Calculated properties

cubic CuBr(110)/orthorhombic Au2O3(110) heterojunction / r2SCAN+rVV10 with HSE06 band edges / valence offset (film less substrate): 0.420 eV / conduction offset (film less substrate): 0.107 eV
trigonal MgCl2(0001)/orthorhombic PdF4(100) heterojunction / r2SCAN+rVV10 with HSE06 band edges / valence offset (film less substrate): 1.51 eV / conduction offset (film less substrate): 5.56 eV